Simulation summary

DFT (PBE) run on monoclinic YScAlInN4 (Cm), uniaxial ε_[001] = +2.4%, ε⊥ = 0 finished: calculated band gap = 1.4 eV